{"formula": "Mg6In2N", "sg": "No. 225", "xc": "rev-vdW-DF2", "density of states within about 0.2 eV of the Fermi level [states/eV per atom]": 0.452}
{"formula": "Ru3Al2Si", "sg": "No. 65", "xc": "PBEsol", "density of states within about 0.2 eV of the Fermi level [states/eV per atom]": 0.583, "shear modulus (Hill average) [GPa]": 127.2, "Young's modulus (Hill average) [GPa]": 324.3, "Poisson's ratio (Hill average)": 0.275, "longitudinal speed of sound in a polycrystal [km/s]": 7.015, "transverse speed of sound in a polycrystal [km/s]": 3.909}